DFT results

According to HSE06 on r2SCAN+rVV10 geometries, tetragonal (P42/nmc) Hf0.5Zr0.5O2 with Al on 6.25% of the cation sites and compensating vacancies on 1.56% of the O sites (clamped to the polar phase's (111) plane at +3% biaxial strain, in its own lowest orientation, one quasi-random Hf15Zr15Al2O63 cell) (remark: not checked against measurements; the tetragonal cell is distorted, and is tetragonal only on average) has a calculated bandgap (counting any defect levels) of 5.7 eV.
At the r2SCAN ΔSCF level, an O atom (neighbours Zn at 1.97 Å (which has 4 O), Zn at 2.03 Å (4 O), In at 2.20 Å (5 O), In at 2.23 Å (6 O); 2.71 Å from the defect) at interstitial H (charge -1; as H on metal; nearest metals In at 1.9 Å, In at 2.0 Å, Zn at 3.1 Å, Zn at 3.3 Å and Zn at 3.5 Å) in amorphous In-Ga-Zn oxide (In:Ga:Zn = 2:1:2) (remark: not checked against measurements; a learned potential made the glass; usually not the lowest form at this charge; includes a lasting rearrangement of the glass; without the cell's charged background, about 0.2 eV higher per unit of positive charge) shows an O 1s core-level binding energy shift relative to the O average in the defect-free film of -0.36 eV.
At the B2GP-PLYP-D3(BJ)//ωB97X-D3(BJ) level, gaseous CuCl(thf) (name: chloro(tetrahydrofuran)copper) (remark: not checked against measurements) shows an adiabatic electron affinity for forming the anion as weakly bound fragments of 0.10 eV and a vertical electron detachment energy of the weakly bound anionic fragment complex of 1.71 eV.
At the HSE06 on r2SCAN geometries level, an O atom (bonded to 2 In, 1 Ga and 1 Zn; 3.86 Å from the defect) at an O vacancy (charge +2; the missing O was bonded to 1 In and 3 Zn; nearest metals Zn at 2.0 Å, Zn at 2.1 Å, In at 2.3 Å, Zn at 2.6 Å and In at 3.2 Å) in InGaZnO4 in the amorphous state (remark: such values missed their lab check; a learned potential made the glass) shows a C_Q (e²qQ/h) of ¹⁷O of 1.58 MHz.
At the HSE06 level, copper substituting for silicon in alpha-quartz SiO2 (remark: less sure for a partly filled d or f shell; the carriers may be the host's own; a charge may not be stable; the host's gap may be too narrow; this method missed its lab check) shows a donor level (+/0) above E_v of 0.65 eV and a donor level (+/0) below E_c of 7.17 eV.
According to r2SCAN ΔSCF on r2SCAN+rVV10 geometries, a Cl atom (no bond to the surface; accepting 3 H bonds from O) of reacted HfCl4 (split into Cl3Hf (on O) and Cl (with no bond to the surface)) on AlN(0001) with 75% OH and 25% H2O on the top-layer Al sites (adsorbate coverage of 1.00 per nm²) (remark: not checked against measurements; the slab has an unscreened polarization field; the surface is metastable, as it has a lower form; other products may be lower) has a Cl 2p3/2 core-electron binding energy shift (ΔCEBE) relative to Cl bound to Hf in an isolated HfCl4 molecule of -3.99 eV, a Cl 2p3/2 CLS in the initial-state approximation, relative to Cl bonded to Hf in isolated HfCl4 molecules of -2.99 eV and a final-state term of ΔBE(Cl 2p3/2) vs. gas-phase HfCl4 (reference Cl bonded to Hf) of -1.00 eV.
According to ωB97M-V//ωB97X-D3(BJ), gaseous Bi(OMe) (name: methoxobismuth) has a Bi(6p) character of the attached electron's orbital at the anion's equilibrium geometry of 96 % and a r.m.s. radius of the attached electron's orbital in the geometry-optimised anion of 2.1 angstrom.
According to r2SCAN+rVV10, HfCp(NMe2)3 adsorbed on bare W(110) (coverage 0.88 per nm², intact) has a net atoms-in-molecules (Bader) charge on the adsorbate of -0.46 e and a work function change upon adsorption of -1.86 eV.
According to BEEF-vdW on rescaled rev-vdW-DF2 geometries, substitutional As at the Ta site 1.2 Å below the Si-terminated TaSi2(10-12) surface (remark: the same calculation in rev-vdW-DF2 missed its lab check on pure metals; metastable, as the impurity lies lower away from the site) has a substitution energy E_sub with AsH3 gas minus 3/2 H2 as the As reservoir and solid Ta as the Ta reservoir of 1.90 eV.
According to ωB97M-V//ωB97X-D3(BJ), the gas-phase dissociative electron attachment e⁻ + Co(iPr-amd) → Co⁻ + iPr-amd (iPr-amd: N,N'-diisopropylacetamidinato) (remark: not checked against measurements) has a thermodynamic threshold (T = 0 K) of 2.27 eV.
At the rev-vdW-DF2 level, atomic B adlayer on Cu(111) (periodic surface cell of 0.9 square nanometres) shows an eΦ at an adsorbate coverage of 1.1 per nm² of 5.10 eV, an adsorbate Bader charge, averaged over the adlayer, at 1.1 adsorbates/nm² of -0.08 e, an eΦ at an adsorbate coverage of 23.3 per nm² of 5.06 eV and an adsorbate Bader charge, averaged over the adlayer, at 23.3 adsorbates/nm² of -0.06 e.
At the r2SCAN+rVV10//rev-vdW-DF2 level, CH4 adsorbed on Ni(111) (remark: the same calculation in rev-vdW-DF2 missed its lab check) shows an adsorption energy E_ads (negative = bound) of -0.16 eV.
At the LDA on r2SCAN+rVV10 geometries level, an MFM capacitor of tetragonal (P4mm) KNbO3 (001) with its Rh-terminated RhAl(001) top and bottom electrodes shorted (ferroelectric thickness 17 cation layers, NbO2 terminal planes, CsCl-structure RhAl contacts strained to match the film, ideally abrupt interfaces, one domain) (remark: the same calculation in r2SCAN+rVV10 missed its lab check; the electrode is strained by up to 5.6%; sensitive to the k-mesh; carriers spilled into the film in r2SCAN+rVV10, so barriers and fields reflect a pinned band edge, not the interface; includes any change in the interface's bonding) shows a ΔΦ_B for electrons (P away from electrode − P toward electrode) of 0.34 eV.
According to RPBE, V_AlV_Lu in Al2Lu [Fd-3m, #227] (remark: the same calculation in r2SCAN missed its lab check on diffusion in compounds) has an effective formation energy at 300 °C and exact stoichiometry of 2.97 eV.
At the optB88-vdW//rev-vdW-DF2 level, an adlayer of SiH on Si-terminated NiSi2(111) (1.15 nm² cell) (remark: not checked against measurements; lies above a mixture of thinner and denser layers in rev-vdW-DF2) shows a mean reaction energy per adsorbate for forming the adlayer from SiH4(g) and H2(g), at 3.5 nm⁻² of -0.32 eV.
According to ωB97M-V//r2SCAN+rVV10, an inhibitor layer of methanethiol (bound by MeSH + OH* → CH3S* + H2O) on a-Al2O3 with an OH site density of 7.2 sites/nm² (1.11 nm² periodic slab model) (remark: r2SCAN+rVV10 missed its lab check on layers' densities and losses; one patch of a glass that a learned potential made; the slab has a lower form) has a ΔE_rxn per added molecule, 0 → 0.9 nm⁻² of 0.20 eV, a ΔE_rxn per added molecule, 0.9 → 1.8 nm⁻² of 0.28 eV, a ΔE_rxn per added molecule, 1.8 → 2.7 nm⁻² of 0.13 eV and a ΔE_rxn per added molecule, 2.7 → 3.6 nm⁻² of 0.32 eV.